Computed values

Formula, System, Functional, Bond length N-Y (the shortest at the defect) [Å], Net spin moment [μB]
cubic yttrium oxide, "vacancy–N complex (V_O–N_O), q = +1, point group C1", r²SCAN, 2.169, 0